{"compound": "GaIn4As4Sb", "space_group": "R3m, no. 160", "method": "GGA-PBEsol", "volume per atom [Å³ per atom]": 28}
{"compound": "AuFe4Zr", "space_group": "F-43m, no. 216", "system": "(001) biaxial strain, ε = -1%", "method": "HISS", "volume per atom [Å³ per atom]": 15}
{"compound": "InNi4Sc", "space_group": "Cmmm, no. 65", "method": "HSE", "volume per atom [Å³ per atom]": 14}
{"compound": "TlAgS", "space_group": "P-6m2, no. 187", "method": "GGA-PBEsol", "volume per atom [Å³ per atom]": 23}